First-principles data

Q: What does transition-state theory with Eckart tunneling on PBE0-D3(BJ)//ωB97X-D3(BJ) give for the gas-phase ligand exchange Si(CH3)3(N(CH3)2) + Si2H6 → SiH(CH3)2(N(CH3)2) + CH3SiH2SiH3 (remark: not checked against measurements)?
A: The log10(k∞/cm³ molecule⁻¹ s⁻¹) at 100 °C is -52.4, the log10(k∞/cm³ molecule⁻¹ s⁻¹) at 200 °C is -44.7, the log10(k∞/cm³ molecule⁻¹ s⁻¹) at 300 °C is -39.6 and the log10(k∞/cm³ molecule⁻¹ s⁻¹) at 400 °C is -36.1.

Task: estimate the transition-state theory with Eckart tunneling on ωB97M-V//ωB97X-D3(BJ) result for the gas-phase addition MoO2Br2 + SiH4 → MoO(SiH3)(OH)Br2 (remark: not checked against measurements; may be far slower at low pressure).
Answer: log10(k∞/cm³ molecule⁻¹ s⁻¹) at 100 °C -37.4, log10(k∞/cm³ molecule⁻¹ s⁻¹) at 200 °C -32.5, log10(k∞/cm³ molecule⁻¹ s⁻¹) at 300 °C -29.1 and log10(k∞/cm³ molecule⁻¹ s⁻¹) at 400 °C -26.6

Q: What does transition-state theory with Eckart tunneling on CCSD(T)//ωB97X-D3(BJ) give for the oxidative addition RhCl3(g) + NH3(g) → RhH(NH2)Cl3(g) (remark: the same calculation in ωB97M-V missed its lab check on rates; a ground state's spin is unsure; a large T1 diagnostic; needs a change of spin, so may be far slower; may be far slower at low pressure; the pair may be trapped as a complex; its basis overbinds saddles with such heavy atoms, so the barrier is probably too low)?
A: The base-10 logarithm of the bimolecular rate constant in cm³ molecule⁻¹ s⁻¹ for the triplet path at 100 °C in the high-pressure limit is -21.3, the base-10 logarithm of the bimolecular rate constant in cm³ molecule⁻¹ s⁻¹ for the triplet path at 200 °C in the high-pressure limit is -19.6, the base-10 logarithm of the bimolecular rate constant in cm³ molecule⁻¹ s⁻¹ for the triplet path at 300 °C in the high-pressure limit is -18.4 and the base-10 logarithm of the bimolecular rate constant in cm³ molecule⁻¹ s⁻¹ for the triplet path at 400 °C in the high-pressure limit is -17.5.

Task: estimate the transition-state theory with Eckart tunneling on ωB97M-V//ωB97X-D3(BJ) result for the gas-phase silylation Pt(CH3)3Cp + Si2H6 → Pt(SiH3)(CH3)2Cp + SiH3CH3 (remark: not checked against measurements; part of the path wasn't followed, so the barrier may be higher).
Answer: log10(k∞/cm³ molecule⁻¹ s⁻¹) at 100 °C -36.3, log10(k∞/cm³ molecule⁻¹ s⁻¹) at 200 °C -32.0, log10(k∞/cm³ molecule⁻¹ s⁻¹) at 300 °C -29.2 and log10(k∞/cm³ molecule⁻¹ s⁻¹) at 400 °C -27.2

Task: estimate the transition-state theory with Eckart tunneling on PW6B95-D3(BJ)//ωB97X-D3(BJ) result for the gas-phase reaction SiCl3(CH2CH2CH3) + SiH(OSiH3)3 → Si(OSiH3)3(SiCl2(CH2CH2CH3)) + HCl (second reactant: a molecular model of a hydride; surface modeled: silica) (remark: not checked against measurements).
Answer: log10(k∞/cm³ molecule⁻¹ s⁻¹) at 100 °C -47.5, log10(k∞/cm³ molecule⁻¹ s⁻¹) at 200 °C -40.9, log10(k∞/cm³ molecule⁻¹ s⁻¹) at 300 °C -36.5 and log10(k∞/cm³ molecule⁻¹ s⁻¹) at 400 °C -33.3

Q: What does transition-state theory with Eckart tunneling on ωB97M-V//ωB97X-D3(BJ) give for the gas-phase ligand exchange Ir(EtCp)(chd) + Al(CH3)3 → Ir(CH3)(chd) + Al(EtCp)(CH3)2 (chd: 1,3-cyclohexadiene) (remark: not checked against measurements; in ωB97M-V at 300 °C it's limited by the products' separation, so only an upper bound)?
A: The log10(k∞/cm³ molecule⁻¹ s⁻¹) at 100 °C is -34.7, the log10(k∞/cm³ molecule⁻¹ s⁻¹) at 200 °C is -29.0, the log10(k∞/cm³ molecule⁻¹ s⁻¹) at 300 °C is -25.6 and the log10(k∞/cm³ molecule⁻¹ s⁻¹) at 400 °C is -23.9.

Task: estimate the transition-state theory with Eckart tunneling on PBE0-D3(BJ)//ωB97X-D3(BJ) result for the protolytic elimination of C2H6 from Zn(C2H5)2 + HI to form Zn(C2H5)I in the gas phase (remark: the same calculation in ωB97M-V missed its lab check on rates).
Answer: log10(k∞/cm³ molecule⁻¹ s⁻¹) at 100 °C -13.9, log10(k∞/cm³ molecule⁻¹ s⁻¹) at 200 °C -13.8, log10(k∞/cm³ molecule⁻¹ s⁻¹) at 300 °C -13.7 and log10(k∞/cm³ molecule⁻¹ s⁻¹) at 400 °C -13.6

Q: What does transition-state theory with Eckart tunneling on r²SCAN-D4//ωB97X-D3(BJ) give for the gas-phase reaction MoOCl4 + SiCl(OSiH3)3 → Mo(OSi(OSiH3)3)Cl5 (second reactant: a molecular model of a chloride; surface modeled: silica) (remark: not checked against measurements)?
A: The log10(k∞/cm³ molecule⁻¹ s⁻¹) at 100 °C is -32.1, the log10(k∞/cm³ molecule⁻¹ s⁻¹) at 200 °C is -29.0, the log10(k∞/cm³ molecule⁻¹ s⁻¹) at 300 °C is -26.9 and the log10(k∞/cm³ molecule⁻¹ s⁻¹) at 400 °C is -25.4.

Task: estimate the transition-state theory with Eckart tunneling on ωB97M-V//ωB97X-D3(BJ) result for the gas-phase reaction Hf(MeCp)2(CH3)2 + Si(NH2)4 → Hf(NHSi(NH2)3)(MeCp)(CH3)2 + MeCpH (second reactant: a molecular model of an amino group; surface modeled: silicon nitride; MeCpH: 1-methylcyclopentadiene) (remark: not checked against measurements; another of the model's groups binds in the highest saddle, which may lie too low).
Answer: log10(k∞/cm³ molecule⁻¹ s⁻¹) at 100 °C -29.3, log10(k∞/cm³ molecule⁻¹ s⁻¹) at 200 °C -26.7, log10(k∞/cm³ molecule⁻¹ s⁻¹) at 300 °C -24.9 and log10(k∞/cm³ molecule⁻¹ s⁻¹) at 400 °C -23.6

Q: What does transition-state theory with Eckart tunneling on PBE0-D3(BJ)//ωB97X-D3(BJ) give for the gas-phase addition WOF4 + HCl → W(OH)ClF4 (remark: not checked against measurements; may be far slower at low pressure)?
A: The log10(k∞/cm³ molecule⁻¹ s⁻¹) at 100 °C is -23.1, the log10(k∞/cm³ molecule⁻¹ s⁻¹) at 200 °C is -21.0, the log10(k∞/cm³ molecule⁻¹ s⁻¹) at 300 °C is -19.6 and the log10(k∞/cm³ molecule⁻¹ s⁻¹) at 400 °C is -18.6.

Task: estimate the transition-state theory with Eckart tunneling on PBE0-D3(BJ)//ωB97X-D3(BJ) result for the gas-phase reaction Al(CH3)3 + cyclo[OSiH2OSiH2OSiH2] → Al(OSiH2OSiH2OSiH2CH3)(CH3)2 (second reactant: a molecular model of a siloxane ring of three Si; surface modeled: silica) (remark: not checked against measurements).
Answer: log10(k∞/cm³ molecule⁻¹ s⁻¹) at 100 °C -17.8, log10(k∞/cm³ molecule⁻¹ s⁻¹) at 200 °C -17.1, log10(k∞/cm³ molecule⁻¹ s⁻¹) at 300 °C -16.7 and log10(k∞/cm³ molecule⁻¹ s⁻¹) at 400 °C -16.3

Task: estimate the transition-state theory with Eckart tunneling on ωB97M-V//ωB97X-D3(BJ) result for the gas-phase reaction MoOF4 + Si(OOH)(OSiH3)3 → Mo(OOSi(OSiH3)3)(OH)F4 (second reactant: a molecular model of a hydroperoxide; surface modeled: silica) (remark: not checked against measurements; another of the model's groups binds in the highest saddle, which may lie too low).
Answer: log10(k∞/cm³ molecule⁻¹ s⁻¹) at 100 °C -28.8, log10(k∞/cm³ molecule⁻¹ s⁻¹) at 200 °C -26.4, log10(k∞/cm³ molecule⁻¹ s⁻¹) at 300 °C -24.8 and log10(k∞/cm³ molecule⁻¹ s⁻¹) at 400 °C -23.5

Q: What does transition-state theory with Eckart tunneling on r²SCAN-D4//ωB97X-D3(BJ) give for the gas-phase silylation Cu(P(CH3)3)(acac) + SiH4 → Cu(P(CH3)3)(SiH3) + Hacac (Hacac: acetylacetone (enol), acac: acetylacetonate) (remark: not checked against measurements)?
A: The log10(k∞/cm³ molecule⁻¹ s⁻¹) at 100 °C is -26.4, the log10(k∞/cm³ molecule⁻¹ s⁻¹) at 200 °C is -23.6, the log10(k∞/cm³ molecule⁻¹ s⁻¹) at 300 °C is -21.8 and the log10(k∞/cm³ molecule⁻¹ s⁻¹) at 400 °C is -20.5.

Task: estimate the transition-state theory with Eckart tunneling on r²SCAN-D4//ωB97X-D3(BJ) result for the gas-phase protolysis Mo(CH2CHCH2)Cp(CO)2 + N2H4 → Mo(NH2NH)Cp(CO)2 + CH3CHCH2 (remark: the same calculation in ωB97M-V missed its lab check on rates).
Answer: log10(k∞/cm³ molecule⁻¹ s⁻¹) at 100 °C -25.7, log10(k∞/cm³ molecule⁻¹ s⁻¹) at 200 °C -23.4, log10(k∞/cm³ molecule⁻¹ s⁻¹) at 300 °C -21.8 and log10(k∞/cm³ molecule⁻¹ s⁻¹) at 400 °C -20.6

Task: estimate the transition-state theory with Eckart tunneling on CCSD(T)//ωB97X-D3(BJ) result for the protolytic elimination of HCl from HfCl4 + H2O2 to form Hf(OOH)Cl3 in the gas phase (remark: the same calculation in ωB97M-V missed its lab check on rates; its basis overbinds saddles with such heavy atoms, so the barrier is probably too low).
Answer: log10(k∞/cm³ molecule⁻¹ s⁻¹) at 100 °C -13.4, log10(k∞/cm³ molecule⁻¹ s⁻¹) at 200 °C -13.5, log10(k∞/cm³ molecule⁻¹ s⁻¹) at 300 °C -13.6 and log10(k∞/cm³ molecule⁻¹ s⁻¹) at 400 °C -13.6

Task: estimate the transition-state theory with Eckart tunneling on PBE0-D3(BJ)//ωB97X-D3(BJ) result for the gas-phase silylation Si(CH3)3(N(CH3)2) + Si2H6 → CH3N(CH3)Si(CH3)2SiH3 + SiH3CH3 (remark: not checked against measurements).
Answer: log10(k∞/cm³ molecule⁻¹ s⁻¹) at 100 °C -60.6, log10(k∞/cm³ molecule⁻¹ s⁻¹) at 200 °C -51.2, log10(k∞/cm³ molecule⁻¹ s⁻¹) at 300 °C -45.0 and log10(k∞/cm³ molecule⁻¹ s⁻¹) at 400 °C -40.6

Task: estimate the transition-state theory with Eckart tunneling on ωB97M-V//ωB97X-D3(BJ) result for the gas-phase reaction Hf(MeCp)2(CH3)2 + SiH3NHSiH3 → Hf(N(SiH3)2)(MeCp)(CH3)2 + MeCpH (second reactant: a molecular model of an imide bridge; surface modeled: silicon nitride; MeCpH: 1-methylcyclopentadiene) (remark: not checked against measurements).
Answer: log10(k∞/cm³ molecule⁻¹ s⁻¹) at 100 °C -34.5, log10(k∞/cm³ molecule⁻¹ s⁻¹) at 200 °C -30.8, log10(k∞/cm³ molecule⁻¹ s⁻¹) at 300 °C -28.3 and log10(k∞/cm³ molecule⁻¹ s⁻¹) at 400 °C -26.4

Task: estimate the transition-state theory with Eckart tunneling on PW6B95-D3(BJ)//ωB97X-D3(BJ) result for the oxidative addition Co(CO)3(g) + N2H4(g) → Co(NH2)2(CO)3(g) (remark: the same calculation in ωB97M-V missed its lab check on rates; may be far slower at low pressure).
Answer: log10(k∞/cm³ molecule⁻¹ s⁻¹) at 100 °C -25.9, log10(k∞/cm³ molecule⁻¹ s⁻¹) at 200 °C -24.1, log10(k∞/cm³ molecule⁻¹ s⁻¹) at 300 °C -22.5 and log10(k∞/cm³ molecule⁻¹ s⁻¹) at 400 °C -21.3

Q: What does transition-state theory with Eckart tunneling on ωB97M-V//ωB97X-D3(BJ) give for the gas-phase reaction Al(CH3CH(CH3)O)(CH3)2 + Si(OCH3)(OSiH3)3 → Al(CH3CH(CH3)O)(CH3O)(CH3) + Si(CH3)(OSiH3)3 (second reactant: a molecular model of a methoxy group; surface modeled: silica) (remark: not checked against measurements)?
A: The log10(k∞/cm³ molecule⁻¹ s⁻¹) at 100 °C is -22.4, the log10(k∞/cm³ molecule⁻¹ s⁻¹) at 200 °C is -21.7, the log10(k∞/cm³ molecule⁻¹ s⁻¹) at 300 °C is -21.2 and the log10(k∞/cm³ molecule⁻¹ s⁻¹) at 400 °C is -20.8.

Task: estimate the transition-state theory with Eckart tunneling on r²SCAN-D4//ωB97X-D3(BJ) result for the gas-phase reaction HN(CH3)2 + Si(OH)3(Si(OH)3) → SiH(OH)3 + Si(OH)3(N(CH3)2) (second reactant: a molecular model of an oxygen vacancy, which is an Si-Si bond; surface modeled: silica) (remark: not checked against measurements).
Answer: log10(k∞/cm³ molecule⁻¹ s⁻¹) at 100 °C -24.3, log10(k∞/cm³ molecule⁻¹ s⁻¹) at 200 °C -22.5, log10(k∞/cm³ molecule⁻¹ s⁻¹) at 300 °C -21.4 and log10(k∞/cm³ molecule⁻¹ s⁻¹) at 400 °C -20.5

Task: estimate the transition-state theory with Eckart tunneling on ωB97M-V//ωB97X-D3(BJ) result for the gas-phase ligand exchange InF3 + Si2H6 → InHF2 + SiH3SiH2F (remark: not checked against measurements; overstated, as the saddle lies below the reactants).
Answer: log10(k∞/cm³ molecule⁻¹ s⁻¹) at 100 °C -12.5, log10(k∞/cm³ molecule⁻¹ s⁻¹) at 200 °C -12.8, log10(k∞/cm³ molecule⁻¹ s⁻¹) at 300 °C -12.9 and log10(k∞/cm³ molecule⁻¹ s⁻¹) at 400 °C -13.1

Task: estimate the transition-state theory with Eckart tunneling on r²SCAN-D4//ωB97X-D3(BJ) result for IrCl3 + SiH3 → IrCl2 + SiH3Cl (abstraction, gas phase) (remark: not checked against measurements; in ωB97M-V at 300 °C it's limited by collisions, so only an upper bound; overstated, as the saddle lies below the reactants; strong spin-orbit coupling is left out).
Answer: log10(k∞/cm³ molecule⁻¹ s⁻¹) at 100 °C -9.4, log10(k∞/cm³ molecule⁻¹ s⁻¹) at 200 °C -9.3, log10(k∞/cm³ molecule⁻¹ s⁻¹) at 300 °C -9.3 and log10(k∞/cm³ molecule⁻¹ s⁻¹) at 400 °C -9.3

Task: estimate the transition-state theory with Eckart tunneling on PBE0-D3(BJ)//ωB97X-D3(BJ) result for the gas-phase ligand-exchange reaction TaBr5 + AlH3 → TaHBr4 + AlH2Br (remark: not checked against measurements; in ωB97M-V at 300 °C it's limited by collisions, so only an upper bound; overstated, as the saddle lies below the reactants).
Answer: log10(k∞/cm³ molecule⁻¹ s⁻¹) at 100 °C -9.4, log10(k∞/cm³ molecule⁻¹ s⁻¹) at 200 °C -9.3, log10(k∞/cm³ molecule⁻¹ s⁻¹) at 300 °C -9.3 and log10(k∞/cm³ molecule⁻¹ s⁻¹) at 400 °C -9.3

Task: estimate the transition-state theory with Eckart tunneling on r²SCAN-D4//ωB97X-D3(BJ) result for the gas-phase ligand-exchange reaction WOCl4 + SiH2Cl2 → WH(O)Cl3 + SiHCl3 (remark: not checked against measurements).
Answer: log10(k∞/cm³ molecule⁻¹ s⁻¹) at 100 °C -26.1, log10(k∞/cm³ molecule⁻¹ s⁻¹) at 200 °C -23.8, log10(k∞/cm³ molecule⁻¹ s⁻¹) at 300 °C -22.3 and log10(k∞/cm³ molecule⁻¹ s⁻¹) at 400 °C -21.2